First-principles data

According to B2GP-PLYP-D3(BJ)//ωB97X-D3(BJ), the gas-phase dissociative electron attachment e⁻ + SiMe(OSiH3) → SiMe⁻ + SiH3O (remark: not checked against measurements) has a thermodynamic energy threshold E_thr at 0 K of 4.69 eV. According to harmonic transition-state theory on r²SCAN+rVV10//rev-vdW-DF2, *CH3NH2 → *CH3 + *NH2 on the Si-terminated (110) facet of Mo3Si (remark: the same calculation in rev-vdW-DF2 missed its lab check on barriers) has a log₁₀ of the forward rate constant k_f (s⁻¹) at 200 °C of -9.1, a log₁₀ of the forward rate constant k_f (s⁻¹) at 300 °C of -5.1, a log₁₀ of the forward rate constant k_f (s⁻¹) at 400 °C of -2.3, a log10 k_b (s⁻¹ per site, unit coverages) at 300 °C of -11.3 and a log₁₀ of the surface reaction probability per collision from the gas phase at 300 °C of -11.0.